Simulation summary

We ran r2SCAN with semicore states on a Zn atom (bonded to 4 O at 1.89 to 2.12 Å) in amorphous In-Zn oxide (In:Zn = 2:1) (defect-free, quenched sample 2) (remark: such values missed their lab check; a learned potential made the glass) and found that its C_Q (e²qQ/h) of ⁶⁷Zn is -21.7 MHz.
When a Zn atom (bonded to 4 O; to 5 O without the defect; 2.71 Å from the defect) at an O vacancy holding one H (charge +1; as H on metal; the missing O was bonded to 4 Zn; nearest metals Zn at 1.7 Å, Zn at 2.1 Å, Zn at 2.7 Å, Zn at 2.7 Å and Ga at 3.2 Å) in amorphous Ga-Zn-O with Ga:Zn = 1:5 is calculated with LAK on r2SCAN geometries (remark: such values missed their lab check; a learned potential made the glass), the C_Q (e²qQ/h) of ⁶⁷Zn is 20.8 MHz.